Calculated properties

TaF5 adsorbate on the silicon-terminated (10-12) face of TaSi2 already covered by 15.7 additional silicon atoms per square nanometer, slab cell with a surface area of 1.53 nm²
functional: rev-vdW-DF2
remark: the surface itself rearranges; the layer rearranges into a lower form than its reference; an adsorbed state may be short-lived; the layer has a lower arrangement that the search missed; the layer is metastable
minimum bond length from adsorbed-species tantalum to surface silicon: 2.74 Å
minimum bond length from adsorbed-species fluorine to surface silicon: 1.76 Å
r_max(Ta–F), adsorbate-internal bonds: 2.28 Å